| crystal | symmetry | functional | remark | result |
|---|---|---|---|---|
| ordered Rb₀.₅K₀.₅TlS | Pm, monoclinic | SevenNet-0 (machine-learned potential) | doubtful: it relaxed to a cell whose proportions differ from the given one's by over 8% | V/N 36.0 Å³/atom |
| intermetallic Mo₆SnPt | Pm3̄, cubic | PBEsol | - | polycrystalline shear modulus in the Voigt-Reuss-Hill approximation 111.5 GPa; VRH Young's modulus 293.0 GPa; Γ-point frequency of the computational cell's topmost phonon branch 255.7 cm⁻¹; E_mix (ref. Mo₃Sn and Mo₃Pt, both Pm3̄n) -7.049 meV atom⁻¹; Hill-averaged Poisson ratio 0.314; longitudinal sound speed in the polycrystalline material 5.918 km s⁻¹ |